DFT results

formula, space group, method, formation energy per atom [eV/atom]
monoclinic BaCaSn₃O₈, Cm, MACE-MPA-0+D3(BJ) (machine-learned potential), -2.33